Calculated properties

Within HSE06 on r²SCAN geometries, an O atom (bonded to 1 In, 2 Ga and 1 Zn; 3.49 Å from the defect) at an O vacancy holding one H (charge +1; as H on metal; the missing O was bonded to 1 Ga and 2 Zn; nearest metals Ga at 1.6 Å, Zn at 2.0 Å, Zn at 2.1 Å, Zn at 3.4 Å and Ga at 3.6 Å) in low-density a-InGaZnO4 (ρ = 5.24 g/cm³) (remark: such values missed their lab check; a learned potential made the glass) is found to have a quadrupole coupling C_Q of ¹⁷O of 3.90 MHz.